DFT results

crystal	space group	method	result
LiLaBi2	P4/nmm	DFT (r2SCAN)	density 8.18 g/cm³; energy above competing phases -13 meV/atom; states at Fermi level 0.30 per eV per atom
ScAl3O6	P1	DFT (r2SCAN)	density 2.70 g/cm³; energy above competing phases 150 meV/atom; cohesive energy 6.48 eV/atom